Calculated properties

Formula & System & Functional & Remark & Result \\
\hline
fluorine substituting for oxygen in amorphous indium zinc oxide with In:Zn = 1:2 & Fermi level at the CB minimum, reservoirs ½F$_2$ and ½O$_2$ & HISS & a learned potential made the glass; not checked against measurements; the sites that gave a value needn't be typical; some sites trap no further electrons; some of its traps are shallow in r2SCAN, and may ionise in a larger cell & standard deviation of the site-dependent formation energy for the charge state q = -1 0.69 eV \\
interstitial H in amorphous In-Ga-Zn oxide (In:Ga:Zn = 5:1:3) & Fermi level at the conduction band minimum, against ½H2 & DD-PBE0 & a learned potential made the glass; not checked against measurements; some of its traps are shallow in r2SCAN, and may ionise in a larger cell & standard deviation of the site-dependent formation energy for the charge state q = -1 0.31 eV \\
an O vacancy in amorphous In-Ga oxide (In:Ga = 3:1) & Fermi level at the conduction band minimum, against ½O2 & hybrid DFT (HSE06) & a learned potential made the glass; not checked against measurements & standard deviation of the site-dependent formation energy for the charge state q = +2 0.58 eV \\
one Cl atom replacing one O atom in amorphous In-Ga-Zn oxide (In:Ga:Zn atomic ratio 5:1:6) & Fermi level at the CB minimum, reservoirs ½Cl$_2$ and ½O$_2$ & HSE06 (relaxed in HSE06) & a learned potential made the glass; not checked against measurements; the sites that gave a value needn't be typical; some sites trap no further electrons; some of its traps are shallow in r2SCAN, and may ionise in a larger cell & standard deviation of the site-dependent formation energy for the charge state q = -1 0.65 eV \\
low-density a-InGaZnO$_4$ (5.53 g/cm³) with interstitial H & E$_F$ at the CBM, referenced to ½H$_2$ & DD-PBE0 & a learned potential made the glass; not checked against measurements; some of its traps are shallow in r2SCAN, and may ionise in a larger cell & standard deviation of the site-dependent formation energy for the charge state q = -1 0.38 eV \\
oxygen interstitial (O_i) in a-In-Ga-Zn-O with In:Ga:Zn = 1:1:4 & E$_F$ at the CBM, referenced to ½O$_2$ & DFT (r2SCAN) & a learned potential made the glass; not checked against measurements, and a related check on crystals missed & standard deviation of the site-dependent formation energy for the charge state q = 0 0.19 eV; standard deviation of the site-dependent formation energy for the charge state q = -2 0.40 eV \\
chlorine substituting for oxygen in amorphous indium gallium oxide with In:Ga = 2:1 & Fermi level at the CB minimum, reservoirs ½Cl$_2$ and ½O$_2$ & hybrid DFT (HSE06) & a learned potential made the glass; not checked against measurements; some sites trap no further electrons; some of its traps are shallow in r2SCAN, and may ionise in a larger cell & standard deviation of the site-dependent formation energy for the charge state q = -1 0.63 eV \\
fluorine interstitial (F_i) in a-In-Ga-Zn-O with In:Ga:Zn = 2:2:1 & E$_F$ at the CBM, referenced to ½F$_2$ & DD-PBE0 & a learned potential made the glass; not checked against measurements & standard deviation of the site-dependent formation energy for the charge state q = -1 0.35 eV \\
interstitial chlorine in amorphous indium gallium oxide (In:Ga = 1:5) & E$_F$ at the CBM, referenced to ½Cl$_2$ & HISS & a learned potential made the glass; not checked against measurements & standard deviation of the site-dependent formation energy for the charge state q = -1 0.39 eV \\
V_O in amorphous In-Ga-Zn-O (In:Ga:Zn = 3:1:2 at. ratio) & E$_F$ at the CBM, referenced to ½O$_2$ & DFT (r2SCAN) & a learned potential made the glass; not checked against measurements & standard deviation of the site-dependent formation energy for the charge state q = +2 0.57 eV \\
fluorine interstitial (F_i) in a-In-Ga-Zn-O with In:Ga:Zn = 2:1:2 & E$_F$ at the CBM, referenced to ½F$_2$ & hybrid DFT (HSE06) & a learned potential made the glass; not checked against measurements & standard deviation of the site-dependent formation energy for the charge state q = -1 0.23 eV \\
interstitial H in amorphous In-Ga oxide (In:Ga = 1:1) & Fermi level at the conduction band minimum, against ½H2 & HSE06 (relaxed in HSE06) & a learned potential made the glass; not checked against measurements & standard deviation of the site-dependent formation energy for the charge state q = +1 0.24 eV; width (standard deviation) of the distribution of formation energies over sites for charge -1 (hydride centers only at -1) 0.23 eV \\